rVV10 gives C₁₀H₈BI₂N₂ (#2) a shear modulus (Hill average) of 4.93 GPa, a Young's modulus (Hill average) of 13.11 GPa and a Poisson's ratio (Hill average) of 0.330.
PET-MAD-S 1.6 (machine-learned potential) predicts that ordered Cd₂Se₀.₅S₀.₅Po (#39) has a shear modulus (Hill average) of 13.48 GPa, a Young's modulus (Hill average) of 36.60 GPa, a highest zone-centre vibration of the computed cell of 251.3 cm⁻¹, an energy relative to the I-4 order of 0.716 meV/atom, a Poisson's ratio (Hill average) of 0.358 and a longitudinal speed of sound in a polycrystal of 3.103 km/s.
DFT-PBEsol gives ordered Ge₀.₆Sn₀.₄Se₀.₄Te₀.₆ (#12) a shear modulus (Hill average) of 34.08 GPa, a Young's modulus (Hill average) of 84.01 GPa, a Poisson's ratio (Hill average) of 0.233, a longitudinal speed of sound in a polycrystal of 3.924 km/s, a transverse speed of sound in a polycrystal of 2.317 km/s and an elastic Debye temperature of 257.8 K.
PET-MAD-S 1.6 (machine-learned potential) predicts that ordered Sc₀.₆In₀.₂Al₀.₂N (#160) has a shear modulus (Hill average) of 137.0 GPa, a Young's modulus (Hill average) of 337.4 GPa, an elastic constant C11 of 412.7 GPa, an elastic constant C12 of 124.5 GPa, an elastic constant C13 of 92.37 GPa and an elastic constant C33 of 439.5 GPa.